Calculated properties

CsKAg$_{2}$O$_{4}$ (C2) by optB88-vdW → calculated lowest direct band-gap energy E$_{dir}$ 1.679 eV